Calculated properties

At the DFT-HSE06 level, orthorhombic ordered PtSe₀.₅S₀.₅ (Fmmm) (-0.75% uniaxial strain along [100]) shows an a-axis lattice constant of 7.135 angstrom, a cell length b of 7.193 angstrom, a unit cell dimension c of 12.48 angstrom, a D_calc of 10.40 g/cc, a mean nearest-neighbor separation of 2.359 angstrom and a shortest S nearest-neighbour distance of 2.342 angstrom.